{"formula": "interstitial H in amorphous In-Hf oxide (In:Hf = 5:1)", "case": "155-atom sample no. 3", "xc": "HSE06 (relaxed in HSE06)", "remark": "a learned potential made the glass; the activation energy is too high, to judge by measurements on In-Ga-Zn oxides", "long-range migration barrier from the deepest site (charge +1) [eV]": 1.25}
{"formula": "H at an interstitial site in amorphous In-Ga-Sn oxide (In:Ga:Sn = 4:1:1 at. ratio)", "case": "155-atom supercell, sample 2", "xc": "HSE06 (relaxed in HSE06)", "remark": "a learned potential made the glass; the activation energy is too high, to judge by measurements on In-Ga-Zn oxides", "long-range migration barrier from the deepest site (charge +1) [eV]": 1.27}